- Sr4MgIn3 (R-3m): HSE06 hybrid DFT bulk modulus 27 GPa
- CoPtNi2 (I4/mmm), (100) surface, 5.4 Å film: optB88-vdW (remark: doubtful: it includes the strain energy of another functional's geometry) surface energy σ 2.51 J m-2
- tetragonal W4Mo5 intermetallic (I4/mmm, No. 139): vdW-DF-C09 DOS within ~0.2 eV of EF 0.549 states/eV per atom
- trigonal Bi4As2Se3 (P-3m1, No. 164): HSE06+D3(BJ) calculated widest band gap in the vicinity of the Fermi level 0.660 eV, calculated E_gap (HOMO-LUMO) 0.660 eV
- tetragonal strontium iridium gold carbide Sr2IrAuC (P4/mmm, No. 123), boron at the carbon position, 1 out of 6: HSE06 hybrid DFT DOS within ~0.4 eV of EF 0.282 states/eV per atom
- orthorhombic WNb2SiGe (Pmc21, No. 26): HSE06 hybrid DFT enthalpy of formation -0.43 eV atom⁻¹
- orthorhombic In9Ga2Sn intermetallic (Pmmm, No. 47), neutral indium-site vacancy (site 6 of 6), 24-atom supercell: r2SCAN+SOC DOS within ~0.4 eV of EF 0.438 states/eV per atom
- monoclinic Sc3Au2Al3Zn intermetallic (Cm, No. 8): HISS+SOC DOS within ~0.4 eV of EF 0.357 states/eV per atom
- tetragonal Ti4IrAu intermetallic (P4/mmm, No. 123), platinum at the iridium position, 1 out of 4: r2SCAN+rVV10 DOS within ~0.4 eV of EF 0.557 states/eV per atom
- 4Ha-TaSe2: DFT-LDA DOS within ~0.4 eV of EF 0.683 states/eV per atom
- GeBi2Se4 (R3m), sheet, 1 layer: TPSS (remark: doubtful) valence band maximum below the vacuum level 4.83 eV
- scheelite-type ScLiF4, (001) surface plane, thickness t = 10.0 Å: HSE06 hybrid DFT surface energy σ 0.37 J m-2
- Na3LiWO5 (P-1), neutral W-on-Na antisite (site 2 of 3), 40-atom cell: DD-PBE0 calculated E_gap (HOMO-LUMO) 3.180 eV, M_tot per cell 1 μB
- tetragonal YRh2Zn4 intermetallic (P42/mnm, No. 136), (100) surface plane, thickness t = 7.4 Å: r2SCAN meta-GGA (remark: doubtful) DOS within ~0.2 eV of EF 0.381 states/eV per atom
- tetragonal tantalum titanium oxide Ta2TiO6 (P42/mnm, No. 136), (001) surface plane, thickness t = 4.4 Å: r2SCAN meta-GGA surface energy σ 2.16 J m-2
- trigonal zirconium tin sulfide ZrSn2S6 (P-31m, No. 162), sheet, thickness of 2 layers: r2SCAN+D3(BJ) energy of cleavage 0.30 J m-2
- GaAl5As3Sb3 (P3m1), Si substituting for As (next to 3 Al and 1 Ga), 1 in 12: DFT (PBEsol) substitution energy 1.43 eV
- monoclinic SnY4SbSe2 (P2/m, No. 10): DFT-LDA DOS within ~0.4 eV of EF 0.307 states/eV per atom
- orthorhombic ordered InTe0.5S0.5 (Pmn21, No. 31), (110) surface plane, thickness t = 9.4 Å: HSE06 hybrid DFT calculated minimum direct band gap 1.839 eV
- pyrite-type PbO2, (110) surface plane, thickness t = 7.6 Å: HSE06 hybrid DFT calculated minimum direct band gap 0.936 eV
- wakefieldite (VYO4), potassium at the yttrium position, 1 out of 6: r2SCAN meta-GGA substitution energy 11.55 eV
- cubic Laves phase Cr2Ti, lutetium at the titanium position, 1 out of 8: DFT-LDA (remark: doubtful: it includes the strain energy of another functional's geometry) substitution energy 1.47 eV
- Zr5RhZn4 (P4/mmm): HSE06 hybrid DFT calculated band-gap energy 0.00 eV
- tetragonal hafnium nickel boride HfNi2B2 (I4/mmm, No. 139): HSE06 hybrid DFT DOS within ~0.4 eV of EF 0.357 states/eV per atom
- cubic tantalum osmium antimonide TaOsSb (F-43m, No. 216): r2SCAN meta-GGA enthalpy of formation -0.34 eV atom⁻¹
- Sr2RhAuN (P4/mmm), As substituting for N, 1 in 6: v2-sregTM DOS within ~0.4 eV of EF 0.401 states/eV per atom
- monoclinic Ti4CN3 (P2/c, No. 13): DFT (PBEsol) Debye temperature ΘD from the average sound velocity 958.8 K
- ordered GaSe0.5S0.5, neutral gallium-site vacancy (next to 1 Ga, 2 S and 1 Se) in a sheet, 32-atom supercell: PBEsol+D3 (remark: doubtful) M_tot per cell 0.002 μB, largest local magnetic moment (spin contribution) 0.000 μB
- kesterite SnZnCu2S4, tellurium at the zinc position, 1 out of 4: r2SCAN meta-GGA substitution energy 3.87 eV
- tetragonal copper rhodium oxide CuRh2O4 (I41/amd, No. 141), sulfur at the oxygen position, 1 out of 16: HSE06 hybrid DFT DOS within ~0.4 eV of EF 0.029 states/eV per atom, degree of spin polarisation around EF -41.06 %, M_tot per cell 4 μB, largest local magnetic moment (spin contribution) 0.729 μB
- monoclinic ZnCdGe2O6 (C2/c, No. 15), (001) surface plane, thickness t = 10.6 Å: DFT (PBEsol) valence band maximum below the vacuum level 6.89 eV
- monoclinic Y2ZnSn intermetallic (P21/m, No. 11): r2SCAN meta-GGA atomic volume 25.8 Å3/atom